{"compound": "Si (Fd-3m) with Al on 1.85% of the Si sites (9.2×10²⁰ cm⁻³)", "system": "periodic array of neutral dopants, at the undoped r2SCAN lattice, no spin-orbit coupling", "method": "DFT-r2SCAN", "remark": "not checked against measurements", "εv − εF [eV]": 0.278, "EC − EF [eV]": 0.956}